First-principles data

formula, case, functional, shortest bond length between an N atom of the adsorbate and an Ru atom of the surface [Å]
"pyridine adsorbed on Ru(0001), with a quarter layer of O in hcp hollows (2×2)", "coverage 0.99 per nm², intact", rev-vdW-DF2, 2.22